Calculated properties

PBEsol ΔSCF on r2SCAN+rVV10 geometries predicts that a surface Co atom (bonded to 9 Co, and to O of the adsorbate; 0.1 Å above the adsorbate-free surface's top heavy atom) beside the adsorbed product of the step OMe* → H2C=O* + H* (earlier: OMe is adsorbed alone) on Co(0001) (clean surface) (coverage 1.19 per nm²) (remark: its calibration, in a metal, may not carry over; the product may have lower forms; about the mean of a spin-split line) has an EB(Co 2p3/2) (EF = 0, calibrated to one experimental line) of 778.23 eV.